[r²SCAN] La2Cu3AuGe4 (P-4m2, No. 115): wavelength (dip in reflectance) = 740 nm, reflectance (dip in reflectance) = 48 %
[r²SCAN] ordered BaSn0.5Ge1.5 (Fmmm, No. 69): interband ε2 (3 eV) = 11, interband ε2 (5 eV) = 6.4